Computed values

DFT (PBEsol) predicts that Ca2HgO3 (P-3m1) has a density of 6.587 g/cm^3, an avg. NN distance rNN of 2.374 angstrom, a lattice parameter a of 3.431 angstrom, a length of lattice vector c of 8.130 angstrom and an average nearest-neighbor distance at the 6-coordinate Hg site of 2.446 angstrom.
HLE17 predicts that LaZn₃Al (I4mm, no. 107) (uniaxial strain ∥ [110]: +1.6%, transverse dimensions constant) has a calculated band-gap energy of 0.00 eV.